First-principles data

At the r2SCAN level, LaYIr2Zn intermetallic (space group No. 59) (2/2 SL) shows a mean distance from Y to its 15 nearest neighbours of 3.303 Å.